orthorhombic niobium nickel boride NbNiB (space group Cmcm), (0 1 0) facet by r2SCAN meta-GGA => H adsorption energy (r2SCAN) -0.86 eV, E$_{ads}$ of CH$_{3}$ (r2SCAN) 0.09 eV, E$_{ads}$(H) − E$_{ads}$(CH$_{3}$) (r²SCAN) -0.95 eV